DFT results

## Ni(PF₃)₂* → Ni(PF₃)* + PF₃* on Si-terminated NiSi₂(111)
harmonic transition-state theory on optB88-vdW//rev-vdW-DF2 results
remark: the same calculation in rev-vdW-DF2 missed its lab check on barriers
log10 k_fwd (s⁻¹) at 200 °C: 1.6
log10 k_fwd (s⁻¹) at 300 °C: 3.6
log10 k_fwd (s⁻¹) at 400 °C: 4.9
log₁₀(k_−1/s⁻¹), reverse step, per site with θ = 1 for each reacting adsorbate, T = 300 °C: 2.5

## gas-phase dissociative electron attachment e⁻ + TaCl5(PMe3) → TaCl4(PMe3)⁻ + Cl
B2GP-PLYP-D3(BJ)//ωB97X-D3(BJ) results
remark: not checked against measurements
0 K thermochemical limit for the reaction: 2.19 eV

## dissociation of gaseous Rh(C₂H₄)(CO) into Rh(C₂H₄) and CO
ωB97M-V//ωB97X-D3(BJ) results
remark: not checked against measurements
bond dissociation energy at 0 K: 1.54 eV

## wurtzite AlN alloyed with Mg and Ge at 16.7% and 16.7% of the cation sites, respectively, cell and ions relaxed to zero stress, single Al₃₂Mg₈Ge₈N₄₈ SQS cell
r2SCAN+rVV10 results
remark: this method missed its lab check
ε∞,⊥: 4.44
ε∞,∥: 4.62

## [Sn(OH)₆]2- + H₄SiO₄ = [Sn(H₃SiO₄)(OH)₅]2- + H₂O (aqueous), ligand, in any protonation state: silicate
r2SCAN-D4/SMD//B3LYP-D4 with 12 explicit outer waters results
remark: not checked against measurements, and ωB97M-V/SMD's mean absolute error on binding constants is 1.8 log units
log_10 K (25 °C): 3.6

## Os (#194), free-standing 1.08 nm thick (0001) film, d = 5 ML, current parallel to [11̄00], T = 300 K
PBEsol on rescaled r2SCAN geometries results
remark: not checked against measurements
ballistic conductance per width G/W at -0.2 eV relative to the Fermi level: 19.7 G₀/nm
ballistic conductance per width G/W at -0.1 eV relative to the Fermi level: 20.5 G₀/nm
ballistic conductance per width G/W at +0.1 eV relative to the Fermi level: 22.2 G₀/nm
ballistic conductance per width G/W at +0.2 eV relative to the Fermi level: 22.1 G₀/nm

## [Sn(H₃SiO₄)(OH)₃(H₂O)₂] in water, octahedral, singlet, ligand bound by 1 O, protonated at O ×3; ligand, in any protonation state: silicate
ωB97M-V/SMD//B3LYP-D4 with 12 explicit outer waters results
sum of IAO charges on the outer-shell water molecules: 0.16 e

## gaseous SnI⁻, triplet, anion of: tin monoiodide
PBE0-D3(BJ)//ωB97X-D3(BJ) results
remark: the singlet is spin-contaminated, so the true gap is probably about twice this
electronic energy of the singlet state with respect to the triplet state: 0.23 eV

## amorphous oxide with a metal composition of In:Ga:Zn = 1:3:2, In atom (bonded to 6 O at 2.05 to 2.39 Å), pristine structure from quench run 2
r2SCAN with semicore states results
remark: such values missed their lab check, which had only other elements; a learned potential made the glass
nuclear quadrupole interaction constant C_Q(¹¹⁵In): -315 MHz

## *BH₂Cl → *BHCl + *H over Ir(111)
r2SCAN+rVV10//rev-vdW-DF2 results
remark: not checked against measurements
surface reaction energy ΔE, each adsorbate in its own cell: 0.00 eV

## OH-terminated amorphous HfO₂ (6.7 OH nm⁻²), surface Hf atom (bonded to 6 O, and to Cl of the adsorbate; 3.1 Å below the adsorbate-free surface's top heavy atom) beside intact adsorbed HfCl4, coverage = 0.84/nm2
r2SCAN ΔSCF on r2SCAN+rVV10 geometries results
remark: its lab check passed, but had no case like this; one small patch, and a learned potential made the glass; less sure for a transition metal in a compound
XPS chemical shift of Hf 4f7/2 from the substrate component: 0.56 eV
Hf 4f7/2 XPS shift due to initial-state effects, measured from the substrate's own peak: 0.53 eV
relaxation contribution to the Hf 4f7/2 chemical shift with respect to the substrate peak: 0.03 eV

## gas-phase DEA channel AlCl₂(NH₃) + e⁻ → AlCl₂⁻ + NH₃
ωB97M-V//ωB97X-D3(BJ) results
remark: not checked against measurements
0 K thermochemical limit for the reaction: -1.31 eV